crystal & symmetry & case & method & remark & result \\
\hline
hafnium zirconium oxide (HfZrO$_4$) & P4/nbm, tetragonal & mobile electrons & HSE06+SOC & - & Seebeck coefficient at 900 K (doping 1e+18 per cm³) -615 μV/K; Seebeck coefficient at 900 K (doping 1e+19 per cm³) -418 μV/K; Seebeck coefficient at 900 K (doping 1e+20 per cm³) -227 μV/K; Seebeck coefficient at 900 K (doping 1e+21 per cm³) -81 μV/K \\
copper magnesium indium selenide (CuMg$_2$InSe$_4$) & Cm, monoclinic & mobile electrons & r2SCAN+SOC & The undoped crystal's own electrons and holes change the coefficient by 10 μV/K or more up to 10¹⁸ per cm³ at 600 K and up to 10¹⁹ at 900 K, and the second set's often at heavier doping and lower temperature too. Those values hang on the gap, and on giving electrons and holes the same relaxation time. r2SCAN usually makes a gap too narrow. HSE06 gives these bands a gap of 1.02 eV & Seebeck coefficient at 900 K (doping 1e+18 per cm³) -124 μV/K; Seebeck coefficient at 900 K (doping 1e+19 per cm³) -143 μV/K; Seebeck coefficient at 900 K (doping 1e+20 per cm³) -87 μV/K \\
palladium selenide (PdSe$_2$) & C2/c, monoclinic & mobile electrons & r2SCAN+SOC & The undoped crystal's own electrons and holes change the coefficient by 10 μV/K or more up to 10¹⁹ per cm³ at 300 K, up to 10²⁰ at 600 K and up to 10²⁰ at 900 K, and the second set's often at heavier doping and lower temperature too. Those values hang on the gap, and on giving electrons and holes the same relaxation time. r2SCAN usually makes a gap too narrow. HSE06 gives these bands a gap of 0.71 eV & Seebeck coefficient at 900 K (doping 1e+18 per cm³) -70 μV/K; Seebeck coefficient at 900 K (doping 1e+19 per cm³) -77 μV/K; Seebeck coefficient at 900 K (doping 1e+20 per cm³) -124 μV/K; Seebeck coefficient at 900 K (doping 1e+21 per cm³) -96 μV/K \\
Mg2HfZrN4 & P2/m & electrons & HSE06+SOC & - & Seebeck coefficient at 900 K (doping 1e+18 per cm³) -633 μV/K; Seebeck coefficient at 900 K (doping 1e+19 per cm³) -435 μV/K; Seebeck coefficient at 900 K (doping 1e+20 per cm³) -243 μV/K; Seebeck coefficient at 900 K (doping 1e+21 per cm³) -88 μV/K \\